Computed values

rev-vdW-DF2 run on H2O in P42nm, No. 102 finished: relative total energy (I41/amd phase taken as zero) = 4.27 meV atom⁻¹